First-principles data

formula & space group & system & functional & remark & result \\
\hline
sandwich of non-crystalline SiO2 between molybdenum (110) slabs enriched in oxygen by 1.8 atoms per nm² & - & O atom (bonded to 1 Si at 1.64 Å and 2 Mo at 2.15 to 2.16 Å; 1.6 Å into the amorphous SiO2 from the electrode's outer plane) in a stack & r²SCAN ΔSCF & atoms' shifts narrowly missed their lab check; one small model of the interface; the stack has a lower, rebuilt form; the shift's zero is unsure by a few tenths of an eV & ΔEB(O 1s) relative to the a-SiO2 average taken 3–5.5 Å from the metal electrode -1.27 eV \\
HfO2 (orthorhombic, (100) orientation) on SiO2 (amorphous) & - & added O atom (bonded to 1 Si at 1.59 Å and 1 Hf at 2.06 Å with an angle of 98°; 0.6 Å into the amorphous SiO2 from the interface) at interstitial O (charge -2; 0.6 Å into the amorphous SiO2 from the interface) in a stack & PBEsol ΔSCF on HSE06 geometries & atoms' shifts narrowly missed their lab check; one small model of the interface; includes this model's interface dipole & core-level O 1s binding-energy shift (relative to the mean line inside the orthorhombic HfO2 without the defect) -1.00 eV; initial-state part of the O 1s shift (relative to the mean line inside the orthorhombic HfO2 without the defect) -1.72 eV; O 1s ΔBE, final-state part (ref. mean line inside defect-free o-HfO2) 0.72 eV \\
HfO2/SiO2 gate stack on Si0.75Ge0.25(001) biaxially strained to Si & - & O atom (bonded to 2 Si at 1.67 to 1.69 Å and 1 Hf at 2.49 Å; 0.6 Å into the amorphous SiO2 from the SiO2/HfO2 interface nearest the channel's lower face) in a stack & PBEsol ΔSCF on HSE06 geometries & atoms' shifts narrowly missed their lab check; one small model of the interface; the alloy is an ordered stand-in & O 1s binding energy shift with respect to the average peak position within the amorphous SiO2 on the upper surface of the channel 0.50 eV; initial-state part of ΔEB(O 1s) w.r.t. the mean EB of interior sites in the amorphous SiO2 atop the channel 0.73 eV; final-state contribution to the O 1s core-level shift relative to the mean line inside the amorphous SiO2 on the upper face of the channel -0.23 eV \\
all-amorphous Al2O3-on-InGaZnO4 stack & - & O atom (bonded to 3 Al at 1.76 to 1.89 Å; 2.7 Å from the defect's centre; 2.4 Å into the amorphous Al2O3 from the interface) at an O vacancy (charge +2; 2.0 Å into the amorphous Al2O3 from the interface) in a stack & PBEsol ΔSCF on HSE06 geometries & atoms' shifts narrowly missed their lab check; one small model of the interface; includes a wider rearrangement of the stack & O 1s CLS vs. the same atom with the defect absent 0.09 eV; O 1s core-level shift in the initial-state approximation, with respect to the same atom in the absence of the defect 0.20 eV; final-state (screening) contribution to the O 1s binding energy shift relative to the same atom in the defect-free structure -0.11 eV \\
non-crystalline In–Ga–Zn oxide with [In]:[Ga]:[Zn] = 4:1:1 & - & O atom (neighbours In at 2.10 Å (which has 5 O), In at 2.19 Å (6 O), In at 2.27 Å (6 O), In at 2.33 Å (6 O)), defect-free, melt-quenched sample 2 & r²SCAN ΔSCF & not checked against measurements; a learned potential made the glass & oxygen 1s core-level binding energy minus its mean value in the film without defects -0.10 eV \\
a-Ta2O5 between two TiN(001) contacts & - & O atom (bonded to 1 Ta at 1.85 Å and 1 Ti at 1.93 Å with an angle of 107°; 2.0 Å into the amorphous Ta2O5 from the electrode's outer plane) in a stack & LAK ΔSCF on r²SCAN geometries & atoms' shifts narrowly missed their lab check; one small model of the interface; the shift's zero is unsure by a few tenths of an eV & ΔEB(O 1s) relative to the a-Ta2O5 average taken 3–5.5 Å from the metal electrode -1.01 eV \\
low-density amorphous InGaZnO4 (4.75 g/cm³) & - & O atom (neighbours Ga at 1.85 Å (which has 4 O), Ga at 1.89 Å (3 O), In at 2.21 Å (5 O), In at 2.58 Å (5 O); 3.02 Å from the defect) at interstitial H (charge -1; as H on metal; nearest metals Ga at 1.5 Å, Ga at 3.2 Å and In at 4.0 Å) & LAK ΔSCF on r²SCAN geometries & not checked against measurements; a learned potential made the glass; usually not the lowest form at this charge; without the cell's charged background, about 0.2 eV higher per unit of positive charge & oxygen 1s core-level binding energy minus its mean value in the film without defects 0.18 eV \\
sandwich of non-crystalline HfO2 between TiN(001) slabs (oxygen content raised by 5.2 atoms per nm²) & - & O atom (bonded to 1 B at 1.38 Å and 2 Hf at 2.15 to 2.26 Å; bonded to the added B; 3.5 Å into the amorphous HfO2 from the electrode's outer plane) at interstitial B (2.4 Å into the amorphous HfO2 from the electrode's outer plane) in a stack & PBEsol ΔSCF on r²SCAN geometries & atoms' shifts narrowly missed their lab check; one small model of the interface; the stack has a lower, rebuilt form; includes a wider rearrangement of the stack; the shift's zero is unsure by a few tenths of an eV & O 1s binding energy shift with respect to the average in defect-free amorphous HfO2 at 3–5.5 Å from the metal 1.29 eV; O 1s binding energy shift due to initial-state effects, taking as reference the mean line 3 to 5.5 Å from the metal in the defect-free amorphous HfO2 layer 0.75 eV; final-state relaxation contribution to the O 1s BE shift relative to the average for atoms 3 to 5.5 Å from the metal in pristine amorphous HfO2 0.54 eV \\
non-crystalline In–Ga–Zn oxide with [In]:[Ga]:[Zn] = 5:1:3 & - & O atom (neighbours Zn at 1.92 Å (which has 4 O), Ga at 1.94 Å (5 O), In at 2.19 Å (5 O), In at 2.35 Å (6 O); 3.21 Å from the defect) at an O vacancy (charge +2; the missing O was bonded to 1 Ga and 2 Zn; nearest metals Zn at 2.4 Å, Ga at 2.5 Å, Zn at 2.7 Å, Zn at 3.0 Å and Zn at 3.4 Å) & r²SCAN ΔSCF & not checked against measurements; a learned potential made the glass; includes a lasting rearrangement of the glass; without the cell's charged background, about 0.2 eV higher per unit of positive charge & oxygen 1s core-level binding energy minus its mean value in the film without defects 0.26 eV \\
beta-gallium oxide & C2/m, #12 & C_O–C_O, charge -2, on the O site with 3 Ga at 1.84 to 1.94 Å, atom: O with 4 Ga at 1.89 to 2.28 Å, 2.8 Å from the defect & r²SCAN ΔSCF & such values missed their lab check & O 1s core-level shift relative to the same site in the perfect crystal -1.28 eV; O 1s XPS chemical shift vs. the mean of all oxygen sites in the defect-free crystal -1.18 eV; initial-state O 1s binding-energy shift with respect to the corresponding site in the pristine crystal -1.30 eV; screening contribution to the O 1s binding-energy shift with respect to the corresponding site in the pristine crystal 0.02 eV \\
α-quartz SiO2 & P3221 & F on O's site next to a vacancy of Si, charge -3, atom: O with 1 Si at 1.54 Å, 1.8 Å from the defect & PBEsol ΔSCF on r²SCAN geometries & such values missed their lab check; an unsure alignment & O 1s core-level shift (CLS) referenced to the ideal bulk crystal -6.10 eV \\
SiO2 on unstrained Si0.75Ge0.25(001) & - & O atom (bonded to 2 Si at 1.61 Å with an angle of 164°; 5.8 Å into the amorphous SiO2 from the interface) in a stack & HSE06 ΔSCF & atoms' shifts narrowly missed their lab check; one small model of the interface; the alloy is an ordered stand-in & O 1s BE shift (reference: mean peak position inside the amorphous SiO2 film) -0.07 eV \\
anatase titanium dioxide & I41/amd, #141 & Ge_Ti, charge 0, atom: O with 1 Ge at 1.89 Å and 2 Ti at 1.92 to 2.03 Å, 1.9 Å from the defect & r²SCAN ΔSCF & such values missed their lab check & O 1s core-level shift (CLS) referenced to the ideal bulk crystal 0.10 eV; O 1s initial-state CLS vs. defect-free bulk -0.04 eV; screening contribution to the O 1s binding-energy shift with respect to the pristine crystal 0.14 eV \\
TiN(111)/orthorhombic Hf0.5Zr0.5O2/TiN(111) stack with 5.6 additional O atoms per nm² & - & O atom (bonded to 3 Ti at 2.05 to 2.36 Å and 1 Hf at 2.08 Å; 2.1 Å from the defect's centre; 1.3 Å outside the electrode's outer plane that the polarization points towards) at interstitial H (2.5 Å into the orthorhombic Hf0.5Zr0.5O2 from the electrode's outer plane that the polarization points towards) in a stack & r²SCAN ΔSCF & atoms' shifts narrowly missed their lab check; one small model of the interface; the oxide has a head-to-head domain wall; the shift's zero is unsure by a few tenths of an eV & core-level O 1s binding-energy shift (relative to the mean line 3 to 5.5 Å from the metal in the orthorhombic Hf0.5Zr0.5O2 without the defect) -0.34 eV \\
amorphous In-Ga-Zn oxide (In:Ga:Zn = 4:2:3) & - & O atom (of a hydroxyl; neighbours In at 2.20 Å (which has 5 O), In at 2.25 Å (5 O); H at 0.972 Å; 0.97 Å from the defect) at an O vacancy holding two H (charge +2; as one H on metal and a hydroxyl; the missing O was bonded to 4 In; nearest metals In at 2.1 Å, In at 2.3 Å, In at 2.6 Å, In at 2.6 Å and In at 3.3 Å) & HSE06 ΔSCF on r²SCAN geometries & a learned potential made the glass; without the cell's charged background, about 0.2 eV higher per unit of positive charge & oxygen 1s core-level binding energy minus its mean value in the film without defects 1.72 eV \\
monoclinic ZrO2 & P21/c & Ge on Zr's site next to interstitial O, charge -2, on the O site with 3 Zr at 2.05 to 2.16 Å, atom: O with 3 Zr at 2.04 to 2.28 Å and 4 O at 2.42 to 2.61 Å, part of the defect & PBEsol ΔSCF on r²SCAN geometries & such values missed their lab check & O 1s XPS chemical shift vs. the mean of all oxygen sites in the defect-free crystal -1.20 eV \\
Ru(0001), with a quarter layer of O in hcp hollows (2×2) & - & O atom (in CO; bonded to C) of reacted Cr(CO)6 (split into C5CrO5 (on Ru) and CO (on Ru)), coverage 0.99 per nm² & RPBE ΔSCF on r²SCAN+rVV10 geometries & not checked against measurements; other products may be lower & O 1s XPS chemical shift referenced to O bonded to C in the free Cr(CO)6 molecule after addition of the adsorbate-free surface's work function -2.96 eV \\
Al2O3 on (0001)-oriented GaN & - & O atom (bonded to 4 Al at 1.79 to 2.09 Å; 4.9 Å into the amorphous Al2O3 from the interface at the Ga face (0001) of GaN) in a stack & r²SCAN ΔSCF on HSE06 geometries & atoms' shifts narrowly missed their lab check; one small model of the interface; the glass has partly ordered & O 1s BE shift (reference: mean peak position inside the amorphous Al2O3 film) 0.24 eV \\
In-Ga-O in the amorphous phase (In:Ga at. ratio 1:2) & - & O atom (neighbours Ga at 1.81 Å (which has 5 O), Ga at 1.87 Å (5 O), In at 2.05 Å (7 O)), defect-free, melt-quenched sample 1 & r²SCAN ΔSCF & not checked against measurements; a learned potential made the glass & oxygen 1s core-level binding energy minus its mean value in the film without defects -0.22 eV \\
amorphous In-Ga oxide (In:Ga = 1:1) & - & O atom (neighbours Ga at 1.81 Å (which has 4 O), In at 2.06 Å (6 O), In at 2.30 Å (6 O); 2.9 Å from the defect) at an O vacancy (charge 0; the missing O was bonded to 1 In and 2 Ga; nearest metals Ga at 1.6 Å, In at 2.2 Å, Ga at 3.1 Å, Ga at 3.7 Å and In at 3.8 Å) & r²SCAN ΔSCF & not checked against measurements; a learned potential made the glass & oxygen 1s core-level binding energy minus its mean value in the film without defects 0.07 eV \\
non-crystalline In–Ga–Zn oxide with [In]:[Ga]:[Zn] = 10:1:1 & - & O atom (neighbours In at 2.08 Å (which has 5 O), In at 2.17 Å (5 O), In at 2.31 Å (6 O), In at 2.42 Å (6 O); 2.47 Å from the defect) at an O vacancy (charge +2; the missing O was bonded to 4 In; nearest metals In at 2.3 Å, In at 2.4 Å, In at 2.4 Å, In at 2.8 Å and In at 3.4 Å) & r²SCAN ΔSCF & not checked against measurements; a learned potential made the glass; without the cell's charged background, about 0.2 eV higher per unit of positive charge & oxygen 1s core-level binding energy minus its mean value in the film without defects -0.06 eV \\
amorphous Al2O3 on monolayer MoS2 & - & O atom (bonded to 4 Al at 1.83 to 2.14 Å; 4.3 Å into the amorphous Al2O3 from the interface) in a stack & PBEsol ΔSCF on HSE06+D3(BJ) geometries & atoms' shifts narrowly missed their lab check; one small model of the interface & O 1s BE shift (reference: mean peak position inside the amorphous Al2O3 film) 0.08 eV; initial-state shift ΔEB of the O 1s level relative to its mean in the interior of the amorphous Al2O3 0.19 eV; ΔBE(O 1s) from final-state screening (vs. a-Al2O3 interior average) -0.11 eV \\
non-crystalline In–Ga–Zn oxide with [In]:[Ga]:[Zn] = 2:1:1 & - & O atom (of a hydroxyl; neighbours Ga at 1.96 Å (which has 4 O), Ga at 2.20 Å (5 O), In at 2.37 Å (5 O); H at 0.976 Å; 0.98 Å from the defect) at interstitial H (charge -1; as a hydroxyl; nearest metals Ga at 2.5 Å, Ga at 2.6 Å, In at 2.8 Å, Ga at 3.1 Å and Ga at 3.1 Å) & LAK ΔSCF on r²SCAN geometries & a learned potential made the glass; it may ionize in a larger cell; metals trap two of the electrons, and in HSE06 such forms are almost never as stable as charge +1; includes a lasting rearrangement of the glass; without the cell's charged background, about 0.2 eV higher per unit of positive charge & oxygen 1s core-level binding energy minus its mean value in the film without defects 1.60 eV \\
HZO (HfZrO4) & Pc, #7 & H_i–H_i, polar orthorhombic phase, Hf and Zr in alternate (001) planes, charge 0, atom: O with 2 Hf at 2.14 to 2.32 Å and 2 Zr at 2.18 to 2.20 Å, 2.3 Å from the defect & PBEsol ΔSCF on r²SCAN geometries & such values missed their lab check & O 1s core-level shift relative to the same site in the perfect crystal -0.17 eV; O 1s XPS chemical shift vs. the mean of all oxygen sites in the defect-free crystal 0.05 eV \\
C-type scandium oxide & - & Va_O–Va_Sc, charge -1, on the Sc site with 6 O at 2.08 to 2.16 Å, atom: O with 3 Sc at 1.97 to 2.04 Å, 2.4 Å from the defect & PBEsol ΔSCF on r²SCAN geometries & such values missed their lab check & O 1s core-level shift (CLS) referenced to the ideal bulk crystal -0.98 eV \\
all-amorphous Al2O3-on-SiO2 stack & - & O atom (bonded to 1 Si at 1.72 Å and 2 Al at 1.83 to 1.85 Å; 4.2 Å from the defect's centre; 1.3 Å into the amorphous Al2O3 from the interface) at an O vacancy with added F (charge -1; 1.1 Å into the amorphous Al2O3 from the interface) in a stack & HSE06 ΔSCF & atoms' shifts narrowly missed their lab check; one small model of the interface; atoms move off their sites & O 1s CLS vs. the same atom with the defect absent -1.00 eV \\
zinc oxide (ZnO) & - & Cu_Zn–F_O, charge 0, atom: O with 3 Zn at 1.93 to 1.94 Å and 1 Cu at 2.18 Å, 2.2 Å from the defect & PBEsol ΔSCF on r²SCAN geometries & such values missed their lab check & O 1s core-level shift (CLS) referenced to the ideal bulk crystal -0.55 eV \\
SiO2 layer on the (001) surface of silicon & - & O atom (bonded to 2 Si at 1.62 to 1.63 Å with an angle of 128°; 2.9 Å from the defect's centre; 2.1 Å into the amorphous SiO2 from the interface) at an O dangling bond (backed by one Si) with F in place of the O (charge 0; 3.9 Å into the amorphous SiO2 from the interface) in a stack & HSE06 ΔSCF & atoms' shifts narrowly missed their lab check; one small model of the interface & O 1s CLS vs. the same atom with the defect absent -0.27 eV \\
In-Zn-O in the amorphous phase (In:Zn at. ratio 1:3) & - & O atom (neighbours Zn at 1.94 Å (which has 4 O), Zn at 1.96 Å (3 O), Zn at 2.16 Å (5 O), In at 2.27 Å (6 O); 2.52 Å from the defect) at an O vacancy (charge +2; the missing O was bonded to 1 In and 3 Zn; nearest metals Zn at 2.1 Å, In at 2.2 Å, Zn at 2.3 Å, Zn at 2.4 Å and In at 3.4 Å) & LAK ΔSCF on r²SCAN geometries & not checked against measurements; a learned potential made the glass; includes a lasting rearrangement of the glass; without the cell's charged background, about 0.2 eV higher per unit of positive charge & oxygen 1s core-level binding energy minus its mean value in the film without defects 0.09 eV \\
bare (111)-oriented rhodium surface & - & O atom (bonded to H and C, and to Rh of the surface) of intact adsorbed iPrOH, areal coverage of 1.01 per square nanometer & r²SCAN ΔSCF on r²SCAN+rVV10 geometries & not checked against measurements & core-level O 1s binding-energy shift (relative to O bonded to H and C in gaseous iPrOH, after adding the adsorbate-free surface's work function) -0.71 eV; initial-state part of the O 1s shift (relative to O bonded to H and C in gaseous iPrOH, after adding the adsorbate-free surface's work function) 2.48 eV; final-state (screening) part of the O 1s shift (relative to O bonded to H and C in gaseous iPrOH, after adding the adsorbate-free surface's work function) -3.19 eV \\
In-Ga-O in the amorphous phase (In:Ga at. ratio 3:1) & - & O atom (of those within 4 Å) whose 1s level changes most at an O vacancy (charge 0) & LAK ΔSCF on r²SCAN geometries & not checked against measurements; a learned potential made the glass; some sites may ionize in a larger cell; some sites aren't minima in HSE06; some sites include a lasting rearrangement of the glass & O 1s BE shift vs. the defect-free film's O mean (average of 14 sites) -0.24 eV; minimum ΔEB(O 1s) over 14 sites, referenced to the mean for O in the defect-free film -1.58 eV; Eb(O 1s, highest of 14 sites) − Eb(O 1s, defect-free film mean) 0.20 eV; dispersion (1 s.d.) of oxygen 1s core-level shifts among 14 sites 0.46 eV; average O 1s binding energy of the 5 sites bonded to 2 In and 1 Ga minus the average for O in the defect-free film -0.21 eV; O 1s XPS binding-energy shift from the element's average in the defect-free film (mean over the 4 sites 3-fold coordinated by In) -0.58 eV \\
ZrO2 on SiO2/Si(001) & - & O atom (bonded to 2 Si at 1.61 to 1.62 Å with an angle of 146°; 2.5 Å into the amorphous SiO2 from the Si/SiO2 interface at the channel's upper face) in a stack & PBEsol ΔSCF on HSE06 geometries & atoms' shifts narrowly missed their lab check; one small model of the interface & O 1s binding energy shift with respect to the average peak position within the amorphous SiO2 on the upper surface of the channel 0.00 eV; initial-state part of ΔEB(O 1s) w.r.t. the mean EB of interior sites in the amorphous SiO2 atop the channel -0.05 eV; final-state contribution to the O 1s core-level shift relative to the mean line inside the amorphous SiO2 on the upper face of the channel 0.05 eV \\